thermal ALD of RuAl on Al-terminated RuAl(100) from Ru(acac)2(CO)2, then Al(CH3)3, then H2 (doses: 10 Pa for 2 s then 100 Pa for 10 s then 100 Pa for 10 s, with 5 s purges, acac: acetylacetonate) was studied in a mean-field microkinetic model on optB88-vdW//rev-vdW-DF2 (worse than guessing on published processes) (remark: this model missed its lab check; the precursor already loosens a ligand as it lands; the model has no sink for the precursor's carbon, so any that stays limits growth; saturation is unsure, as dense layers rebuild the surface; the cycles deposit an excess of the co-reactant's metal, with solid Al2O3 favoured; the co-reactant alone keeps depositing its own metal; not yet steady), where its net Ru GPC at 400 °C equals 0.017 atoms/nm².
thermal Ru ALD on Ru(10-11) (Ru(acac)3 + SiH4) (doses: 10 Pa for 2 s then 100 Pa for 10 s, with 5 s purges, acac: acetylacetonate) was studied in a mean-field microkinetic model on optB88-vdW//rev-vdW-DF2 (worse than guessing on published processes) (remark: this model missed its lab check; the precursor already loosens a ligand as it lands; the model has no sink for the precursor's carbon, so any that stays limits growth; no growth of Ru, with solid Si favoured; that may be false, as this functional puts deposition too far uphill), where its net Ru GPC at 100 °C equals 0.00 atoms/nm², its net Ru GPC at 200 °C equals 0.00 atoms/nm², its net Ru GPC at 300 °C equals 0.00 atoms/nm² and its net Ru GPC at 400 °C equals 0.00 atoms/nm².